RPBE//rev-vdW-DF2 gives the reaction N2H4* → 2 NH2* on Ru(0001) precovered with 3.1 Me-amd per nm² (1.59 nm² cell, Me-amd: N,N'-dimethylacetamidinate) (remark: any barrier to entering the layer is left out) an ETS relative to the gas-phase reactant of 1.26 eV.

r²SCAN+rVV10//rev-vdW-DF2 predicts that the reaction Rh(C2H4)2(acac)* → Rh(C2H4)2* + acac* on Rh(111) precovered with 10.2 H per nm² (1.57 nm² cell, acac: acetylacetonate) (remark: the same calculation in rev-vdW-DF2 missed its lab check on clean surfaces' barriers; any barrier to entering the layer is left out; the slab's lower magnetic state isn't used) has an ETS relative to the gas-phase reactant of -2.16 eV.

RPBE//rev-vdW-DF2 gives the reaction (CH3)3CNH2* → CH3C(CH2)(CH3)NH2* + H* on Mo(110) precovered with 2.3 (Cp) per nm² (1.75 nm² cell) (remark: any barrier to entering the layer is left out) an ETS relative to the gas-phase reactant of 1.43 eV.

r²SCAN+rVV10//rev-vdW-DF2 predicts that the reaction Ir(C2H4)2(acac)* → Ir(C2H4)(acac)* + C2H4* on Ir(111) precovered with 5.6 NH per nm² (1.61 nm² cell, acac: acetylacetonate) (remark: the same calculation in rev-vdW-DF2 missed its lab check on clean surfaces' barriers; the layer has a lower arrangement that the search missed; the layer rearranges into a higher form than its reference, and a lower one may exist; the search may have missed a lower arrangement of the layer; any barrier to entering the layer is left out) has an ETS relative to the gas-phase reactant of -0.87 eV.